Crystal; Symmetry; System; Theory; Remark; Result
gallium phosphide; R-3m; (0001)-plane biaxial strain: +0.75%; DFT (PBEsol); -; strain normal to the (0001) plane -0.241 %
NiSn4 intermetallic; Ccce; -; DFT (PBEsol); -; volume 22.2 Å³ per atom
ZnSnS3; P3m1; started as Cm; revPBE+D3; doubtful: it includes the strain energy of another functional's geometry; formation energy -0.56 eV per atom
half-Heusler ScNiSb; F-43m; -; PET-OMat-S (machine-learned potential); -; formation energy -0.88 eV per atom